Calculated properties

Task: estimate the WC result for stannite CCdTS [I4̄2m, no. 121].
Answer: calculated widest band gap in the vicinity of the Fermi level 0.383 eV and calculated HOMO-LUMO gap 0.023 eV
Experiment gives it an optical gap of 1.37 eV.

Q: What does r2SCAN+D3(BJ) give for As replacing Bi in tetradymite-type Bi₂Te₂Se (1 of 14 replaced)?
A: The lattice constant a is 4.284 Å, the c lattice constant is 30.98 Å, the mean distance between the dopant and its 6 nearest neighbours is 2.972 Å and the change in cell volume per atom is -0.947 %.

Task: estimate the DFT (PBEsol) result for Bi replacing Ge in tetragonal BaInAuGe₂ [I4mm, no. 107] (1 of 10 replaced).
Answer: substitution energy E_sub 0.13 eV

Task: estimate the DFT (PBEsol) result for Ti3Nb [Amm2].
Answer: electronic DOS in a window of about ±0.2 eV centered on the Fermi energy 1.696 states/eV per atom and average v_F 2.545 10⁵ m/s

Q: What does optB86b-vdW give for a (1 0 0)-oriented surface of tetragonal niobium oxide arsenate (NbAsO₅) [P4/n, no. 85] (16.5 Å thick film)?
A: The electron affinity χ is 5.35 eV.

Q: What does DFT (PBEsol) give for a neutral Te interstitial in AuAsTe4 [C2/m] (36-atom cell)?
A: The electronic DOS in a window of about ±0.4 eV centered on the Fermi energy is 0.497 states/eV per atom.

Q: What does hybrid DFT (HSE06) give for monoclinic RbKGe₂H₆ [Pm, no. 6]?
A: The average distance from K to its 9 nearest neighbors is 2.977 Å and the average distance from Rb to its 9 nearest neighbors is 3.011 Å.

Task: estimate the DFT (r2SCAN) result for Al replacing Si in tetragonal BaScSi [P4/nmm, no. 129] (1 of 8 replaced).
Answer: substitution energy E_sub 1.06 eV

Task: estimate the r2SCAN+D3(BJ) result for B replacing Te (site 2 of 2) in mitrofanovite Pt₃Te₄ [R3̄m, no. 166] (1 of 16 replaced).
Answer: electronic DOS in a window of about ±0.4 eV centered on the Fermi energy 0.331 states/eV per atom

Q: What does SCAN+rVV10 give for monoclinic Ca₃Cu₇Ga₂ [C2/m, no. 12]?
A: The electronic DOS in a window of about ±0.4 eV centered on the Fermi energy is 0.442 states/eV per atom.

Q: What does r2SCAN+D3(BJ) give for a two-dimensional structure of monoclinic Bi₅SbS₃Te₆ [Cm, no. 8] (N = 2 layers)?
A: The nearest-neighbor distance averaged over all atoms is 2.931 Å, the height difference Δz between the highest and lowest atoms is 17.93 Å and the mean interlayer d-spacing is 10.26 Å.

Task: estimate the HISS+SOC result for a (1 0 0)-oriented surface of tetragonal Mg₂LaZn₄ [I4/mmm, no. 139] (3.5 Å thick film) (remark: doubtful: it includes the strain energy of another functional's geometry).
Answer: specific surface energy 1.09 J/m^2

Q: What does r2SCAN+SOC give for a neutral N interstitial in Ta4AlS8 [I-4m2] (26-atom cell)?
A: The electronic DOS in a window of about ±0.4 eV centered on the Fermi energy is 0.274 states/eV per atom.

Q: What does TASK give for In7N2P2Sb3 [R3m]?
A: The electronic DOS in a window of about ±0.4 eV centered on the Fermi energy is 0.099 states/eV per atom.

Task: estimate the optB88-vdW result for Ni replacing Bi in rhombohedral Ba₂BiTaO₆ [R3̄, no. 148] (1 of 4 replaced) (remark: doubtful: it includes the strain energy of another functional's geometry).
Answer: substitution energy E_sub 1.68 eV

Q: What does optPBE-vdW give for a (1 0 0)-oriented surface of tetragonal WCo₂Ni [I4̄m2, no. 119] (7.1 Å thick film) (remark: doubtful: it includes the strain energy of another functional's geometry)?
A: The specific surface energy is 2.99 J/m^2.

Task: estimate the rev-vdW-DF2 result for Ag replacing Rh in trigonal RhCu₂ [P3̄m1, no. 164] (1 of 9 replaced) (remark: doubtful: it includes the strain energy of another functional's geometry).
Answer: substitution energy E_sub 0.44 eV

Task: estimate the DFT-LDA result for a (1 0 0)-oriented surface of orthorhombic Si₂GeSn [Ama2, no. 40] (H-capped slab of thickness 12.1 Å).
Answer: electron affinity χ 3.64 eV

Q: What does PBEsol+DMFT give for a (1 1 0)-oriented surface of cubic VMn₂As [Fm3̄m, no. 225] (8.0 Å thick film)?
A: The highest long-lived on-site d-electron moment in the paramagnetic (PM) phase is 1.131 μB, the largest instantaneous d-electron local moment is 2.272 μB and the mass enhancement factor is 1.907.

Q: What does BEEF-vdW give for a (0 0 1)-oriented surface of monoclinic KTcO₃ [P2₁/m, no. 11] (19.6 Å thick film)?
A: The electron affinity χ is 2.99 eV.

Task: estimate the PET-OMAD-S (machine-learned potential) result for trigonal TaW₄Mo [P3̄m1, no. 164].
Answer: atomic volume 15.9 Å³/atom

Q: What does PBEsol+DMFT give for cubic Ti₃AlIr₄Co₁₆ [P4̄3m, no. 215]?
A: The highest long-lived on-site d-electron moment in the paramagnetic (PM) phase is 0.688 μB, the largest instantaneous d-electron local moment is 1.603 μB and the mass enhancement factor is 1.909.

Task: estimate the hybrid DFT (HSE06) result for the (100) surface of TiNbSi4 [C2/m] (6.8 Å film).
Answer: calculated energy gap 0.00 eV

Q: What does DFT (PBEsol) give for orthorhombic SrCaMg₄Ag₂ [Pmm2, no. 25]?
A: The heat of formation is -0.16 eV/atom.